crystal, case, theory, remark, 0 K emission peak width (FWHM) for capture of a VBM hole by the 0 charge state [eV]
4H-SiC, "V_C–As_Si complex, hh configuration (C at an h site, Si at an h site), magnetic moment 0 μB in charge state +1 and 1 μB in charge state 0", r2SCAN, such values missed their lab check, 0.36